First-principles data

## HgZn3S4 (P-43m)
WC results
heat of formation: -0.66 eV per atom

## SrTeO4 (R-3m)
PBEsol results
heat of formation: -1.60 eV per atom

## TiMg2O4 (C2/m)
HSE06 results
heat of formation: -2.95 eV per atom
measured: TiMg2O4 (Fd-3m): formation enthalpy = -2164 kJ/mol (298 K)

## Hf3SiC (Cmcm)
SCAN+rVV10 results
remark: doubtful: it includes the strain energy of another functional's geometry
heat of formation: -0.86 eV per atom

## Nb2SiP (P4mm)
PBEsol results
heat of formation: -0.63 eV per atom

## CsBaSb (P4/nmm)
PET-OMat-S+D3(BJ) (machine-learned potential) results
heat of formation: -0.74 eV per atom

## ZrSc2Ba3O9 (P-3m1)
HSE06 results
heat of formation: -2.97 eV per atom

## AgZnSr2P2 (P-6m2)
r2SCAN-L results
heat of formation: -0.73 eV per atom

## RuTiAs (P-62m)
LDA results
remark: doubtful: it includes the strain energy of another functional's geometry
heat of formation: -0.72 eV per atom

## MnSr2I6 (P-31m)
LDA results
remark: doubtful: it includes the strain energy of another functional's geometry
heat of formation: -1.48 eV per atom

## MgCaRb2F6 (Fm-3m)
r2SCAN+D3(BJ) results
heat of formation: -3.69 eV per atom

## ScHfZnCd (P4mm)
PBEsol results
heat of formation: -0.22 eV per atom

## K3CsFr2Cl6 (C2/m)
PET-MAD-S 1.6+D3(BJ) (machine-learned potential) results
heat of formation: -2.25 eV per atom

## Al2GaAs2Sb (I-4m2)
r²SCAN results
heat of formation: -0.41 eV per atom

## ZnCd2CaO4 (Imma)
HSE06 results
heat of formation: -1.58 eV per atom

## Zn2PdAg (P4/mmm)
PET-OMAD-S (machine-learned potential) results
remark: doubtful: it relaxed to a cell whose proportions differ from the given one's by over 8%
heat of formation: -0.32 eV per atom

## Sc4N2O3 (C2/m)
SevenNet-l3i5 (machine-learned potential) results
heat of formation: -2.65 eV per atom

## Mo3ZrCN3 (P3m1)
r²SCAN results
heat of formation: -0.64 eV per atom

## Pt6MoTi (P4/mmm)
vdW-DF-cx results
remark: doubtful: it includes the strain energy of another functional's geometry
heat of formation: -0.48 eV per atom

## In3ScTe6 (R3)
r²SCAN results
heat of formation: -0.60 eV per atom

## ZrCs2Br5Cl (Cm)
WC results
remark: doubtful: it includes the strain energy of another functional's geometry
heat of formation: -1.85 eV per atom

## Ti4WZn3 (P4/mmm)
TPSS results
remark: doubtful: it includes the strain energy of another functional's geometry
heat of formation: -0.17 eV per atom

## AlHf4AsN2 (P-6m2)
PBEsol results
heat of formation: -1.25 eV per atom

## Pt2KCs3H4 (P-4m2)
r2SCAN+D3(BJ)-ATM results
heat of formation: -0.39 eV per atom

## AlFeGe (P4/nmm)
r²SCAN results
heat of formation: -0.07 eV per atom

## Pd5Ti3 (P4/mmm)
LDA results
remark: doubtful: it includes the strain energy of another functional's geometry
heat of formation: -0.64 eV per atom

## GaBAl4N6 (Cm)
PBEsol results
heat of formation: -1.16 eV per atom

## CsZnAs (P63/mmc)
PET-OMAD-S (machine-learned potential) results
heat of formation: -0.42 eV per atom

## Hf2SiGe (Pmn2_1)
r²SCAN results
heat of formation: -0.76 eV per atom

## SnPb3Te4 (R-3m)
PBEsol results
heat of formation: -0.35 eV per atom

## MgSr2Ba (Fm-3m)
SCAN results
heat of formation: 0.05 eV per atom

## Ge3C5 (P1)
optB88-vdW results
heat of formation: 0.76 eV per atom